Computed values

Compound & Symmetry & Case & Theory & Nearest-neighbor Cl–N distance [Å] & Spring constant for stretching between chlorine and the closest nitrogen atom [eV/Å²] & Nearest-neighbor Cl–Ga distance [Å] & Spring constant for stretching between chlorine and the closest gallium atom [eV/Å²] & Interatomic distance r_Cl–N (2nd nearest N) [Å] & Radial Cl–N force constant kr (2nd closest neighbouring N atom) [eV/Å²] \\
\hline
wurtzite GaN & P63mc & interstitial Cl, charge +1 & PBEsol & 1.70 & 18.8 & 2.18 & 10.7 & 2.32 & 3.8 \\